First-principles data

| crystal | space group | functional | result |
|---|---|---|---|
| Ba2InGaS5 | Cmc2_1 | r2SCAN+rVV10 | mean phonon frequency (Ba) 91 cm-1; mean phonon frequency (In) 112 cm-1; mean phonon frequency (Ga) 172 cm-1; mean phonon frequency (S) 221 cm-1 |
| tavorite LiFe(SO4)F | - | r2SCAN+U | mean phonon frequency (Li) 356 cm-1; mean phonon frequency (Fe) 202 cm-1; mean phonon frequency (S) 685 cm-1; mean phonon frequency (O) 509 cm-1; mean phonon frequency (F) 284 cm-1 |
| Ba2CaBi2 | Cmc21 | r2SCAN+rVV10 | mean phonon frequency (Ba) 72 cm-1; mean phonon frequency (Ca) 165 cm-1; mean phonon frequency (Bi) 64 cm-1 |
| CuGePS | R3m | r2SCAN | mean phonon frequency (Cu) 136 cm-1; mean phonon frequency (Ge) 193 cm-1; mean phonon frequency (P) 309 cm-1; mean phonon frequency (S) 283 cm-1 |
| Heusler Pd2MnAl | Fm-3m | r2SCAN | mean phonon frequency (Pd) 117 cm-1; mean phonon frequency (Mn) 199 cm-1; mean phonon frequency (Al) 243 cm-1 |
| Ag2In2SeS3 | C2 | r2SCAN+rVV10 | mean phonon frequency (Ag) 69 cm-1; mean phonon frequency (In) 123 cm-1; mean phonon frequency (Se) 149 cm-1; mean phonon frequency (S) 251 cm-1 |
| Al4CON2 | I-42m | r2SCAN | mean phonon frequency (Al) 412 cm-1; mean phonon frequency (C) 719 cm-1; mean phonon frequency (O) 449 cm-1; mean phonon frequency (N) 609 cm-1 |
| wolframite NiWO4 | - | r2SCAN+U | mean phonon frequency (Ni) 216 cm-1; mean phonon frequency (W) 197 cm-1; mean phonon frequency (O) 487 cm-1 |